First-principles data

- GdOI (P4/nmm): r2SCAN+rVV10 largest atomic moment 6.85 μB, magnetisation 0.00 T, lead of parallel spins over the best other order -5 meV per magnetic atom
- rhombohedral IrNiBa3 (#160): r2SCAN+rVV10 largest atomic moment 0.09 μB, magnetisation 0.06 T, size of the spin polarisation at Fermi level 14 %, lead of parallel spins over the best other order 155.7 meV per magnetic atom
- rhombohedral CuGdO2 (#166): r²SCAN largest atomic moment 6.86 μB, magnetisation 0.00 T, lead of parallel spins over the best other order -4 meV per magnetic atom
- rhombohedral Hf2FeTe2 (#160): r2SCAN+rVV10 largest atomic moment 2.33 μB, magnetisation 0.06 T, size of the spin polarisation at Fermi level 13 %, lead of parallel spins over the best other order 6.8 meV per magnetic atom
- Heusler SnVCo2: r²SCAN largest atomic moment 1.20 μB, magnetisation 0.66 T, size of the spin polarisation at Fermi level 100 %, lead of parallel spins over the best other order 82 meV per magnetic atom; vs expt.: saturation moment per atom 0.302 μB (L2_1 Heusler)
- monoclinic Pt2ScPr2 (#12): r²SCAN (remark: 4f moments left out) largest atomic moment 0.07 μB, magnetisation 0.03 T, size of the spin polarisation at Fermi level 5 %
- Sr3GdRhO6 (R-3c): r²SCAN (remark: the magnetic order is undecided) largest atomic moment 6.85 μB, magnetisation 0.52 T, lead of parallel spins over the best other order 0.0 meV per magnetic atom
- orthorhombic TlPd2Sr2 (#71): r²SCAN largest atomic moment 0.04 μB, magnetisation 0.04 T, size of the spin polarisation at Fermi level 9 %, lead of parallel spins over the best other order 6 meV per magnetic atom